Simulation summary

formula	symmetry	case	functional	density of electronic states g(E) within roughly 0.2 eV on either side of the Fermi level [states/eV per atom]	average Fermi velocity [10⁵ m/s]
Ge2SiC	Pmm2	+1.5% biaxial strain in the (001) plane	DFT-LDA	0.220	8.764